First-principles data

transition-state theory on r2SCAN+rVV10 gives the reaction HfCpCl3 → Hf(C5H5)Cl2* + Cl* (HfCpCl3 = trichloro(cyclopentadienyl)hafnium) at a full inhibitor layer of aniline (bound by aniline → C6H6N* + ½ H2; 1.9 per nm²) on pristine Ru(0001) (1.57 nm² surface unit cell, gas-phase pressure of 10 Pa) (remark: not checked against measurements; an unconfirmed saddle; the inhibitors move aside, over an unknown barrier; the product can fall back, so it assumes a further step that takes 1 s; with estimated vibrations) a log10 of the net rate per site in s⁻¹ at 150 °C, ignoring competing reactions of -16.0, a log10 of the net rate per site in s⁻¹ at 250 °C, ignoring competing reactions of -12.8 and a log10 of the net rate per site in s⁻¹ at 350 °C, ignoring competing reactions of -10.6.

PBEsol on r2SCAN geometries gives cobalt at a substitutional copper site at the extrinsic stacking fault on the (111) plane in Cu [Fm-3m, no. 225] (remark: not checked against measurements) a ΔE_seg (site adjacent to the fault plane, nearest position, negative = segregation favored) of 0.024 eV and a ΔE_seg (most favorable site near the fault, negative = segregation favored) of 0.011 eV.